r²SCAN molecular dynamics gives the recoil ejection of HfF from the surface of reconstructed m-HfO2(001) (initially bare) with 5.7 per nm² of O→2 F substitutions (kick along the outward normal to the group HfF as a whole, which has 3 Hf-O and 3 Hf-F bonds to the surface and whose Hf lies 1.69 Å below the highest atom, 1.06 nm² cell at 0 K) (remark: not checked against measurements) an estimated residual outward kinetic energy of HfF4 after escape, for a recoil energy of 13.7 eV of 2.14 eV, an estimated residual outward kinetic energy of HfF4 after escape, for a recoil energy of 17.68 eV of 6.93 eV and an estimated residual outward kinetic energy of HfF4 after escape, for a recoil energy of 29.47 eV of 17.64 eV.